DFT results

Task: estimate the HSE result for CaMgPd<sub>2</sub>Ga<sub>2</sub> in P-3m1, #164 (remark: doubtful: it includes the strain energy of another functional's geometry).
Answer: E<sub>form</sub> -0.76 eV per atom

Q: What does GGA-PBEsol give for Ag<sub>2</sub>SnPbBr<sub>6</sub> in Cm, #8 (+1% biaxial strain in the (001) plane)?
A: The theoretical bandgap energy is 2.17 eV.

Task: estimate the AM05 result for Ti<sub>4</sub>PdAg<sub>3</sub> in P4/mmm, #123 (remark: doubtful: it includes the strain energy of another functional's geometry).
Answer: E<sub>form</sub> -0.09 eV per atom

Task: estimate the PET-OMAD-S (machine-learned potential) result for Cd<sub>3</sub>Zn<sub>3</sub>S<sub>2</sub>Te<sub>4</sub> in Cm, #8.
Answer: lowest optical phonon frequency at Γ (imaginary shown as negative) 21.25 1/cm